r²SCAN predicts that Ag segregant at the Σ3 (112)[1-10] STGB in bcc Mo (one solute atom per 0.73 nm²) (remark: this method missed its lab check) has a segregation energy from a substitutional site in bulk Mo (negative if bound) (most stable site) of -0.39 eV.